Simulation summary

Pr2GeP in Cmcm / HSE06 (remark: 4f levels left out) / theoretical band-gap energy 0.00 eV
BaZn(CO3)2 in R-3 / HSE06 / theoretical band-gap energy 5.86 eV
La15Cu16AlO48 in R3 / r²SCAN+U / theoretical band-gap energy 0.55 eV
Sr7W16SbO48 in P1 / r²SCAN+U / theoretical band-gap energy 1.64 eV
Pd8OsSe15 in R3 / HSE06 / theoretical band-gap energy 0.00 eV
K2LiAlP2 in Ibam / HSE06+D3 / theoretical band-gap energy 2.81 eV
Ag4Zn3 in I4/mmm / r²SCAN+rVV10 / theoretical band-gap energy 0.00 eV
MgCdZn2Se4 in I-42m / G0W0 with spin-orbit coupling / theoretical band-gap energy 2.70 eV
ZrZnGe2 in P4/nmm / r²SCAN / theoretical band-gap energy 0.00 eV
Cu4TiTe4 in I-42m / r²SCAN / theoretical band-gap energy 1.08 eV
In3PS2 in Immm / r²SCAN / theoretical band-gap energy 0.00 eV
Cd8Zn23AuTe32 in P-42m / r²SCAN+rVV10 / theoretical band-gap energy 0.00 eV
MnVOF5·4H2O in P21 / r²SCAN+U+rVV10 / theoretical band-gap energy 0.67 eV
BaTe2O6 in Cmcm / HSE06+D3 / theoretical band-gap energy 3.50 eV
CaBiVO5 in Pbca / HSE06 / theoretical band-gap energy 4.62 eV
Na2MgSi2O6 in Fdd2 / HSE06 / theoretical band-gap energy 6.20 eV
CsCl-type cesium auride in Pm-3m / HSE06 / theoretical band-gap energy 1.17 eV [measured: optical gap 2.6 eV (CsCl type, 298 K)]
lithium thioantimonate (Li3SbS4) in Pmn21 / HSE06 / theoretical band-gap energy 3.33 eV
Mn6Co5Ge in Cmmm / r²SCAN / theoretical band-gap energy 0.00 eV
Ca3Ir(CN)3 in P63/m / HSE06 / theoretical band-gap energy 1.43 eV
BaGa2B2O7 in Cmcm / an optimally tuned hybrid with spin-orbit coupling / theoretical band-gap energy 7.34 eV
GeSi3O8 in Immm / r²SCAN / theoretical band-gap energy 4.78 eV
PrMg2Au4 in I4/mmm / r²SCAN (remark: 4f levels left out) / theoretical band-gap energy 0.00 eV
Zn2SiTe4 in I-42m / HSE06 / theoretical band-gap energy 2.16 eV